Computed values

* LaZrNbN3 (P21/m): r2SCAN plasma frequency 2.63 eV, root mean square (RMS) electron velocity on the Fermi surface 3.37 ×10⁵ m/s, product of resistivity and mean free path 24.9 ×10⁻¹⁶ Ω m², minimum plasma energy ħω_p 1.78 eV, maximum plasma energy ħω_p 3.35 eV, ρλ product along the best axis 15.3 ×10⁻¹⁶ Ω m²
* Mg<sub>8</sub>Ir<sub>2</sub>In (#12): r2SCAN closest Mg–Ir contact distance 2.58 angstrom, closest Mg–In contact distance 3.02 angstrom
* La<sub>2</sub>CoPtC (#123): r2SCAN calculated band gap in the presence of spin-orbit coupling 0.00 eV
* Li4ScCrO6 (C2): HSE06 calculated band-gap energy 2.3 eV